Q: What does HSE06 give for oxygen interstitial close to the amorphous HfO₂/amorphous InGaZn₄O₇ interface (3.1 Å into the amorphous InGaZn4O7 from interface 1, bonded to 1 Ga + 1 In + 2 Zn at charge 0, bonded to 1 Ga + 1 In + 2 Zn at charge -2) (remark: one site in one model; the glass itself may hold the carrier; includes a wider rearrangement of the stack; this method missed its lab check)?
A: The transition level above valence band of amorphous InGaZn4O7 (0/-2) is 1.92 eV, the transition level below conduction band of amorphous InGaZn4O7 (0/-2) is 0.55 eV, the transition level above valence band of amorphous HfO2 (0/-2) is 1.62 eV and the transition level below conduction band of amorphous HfO2 (0/-2) is 3.93 eV.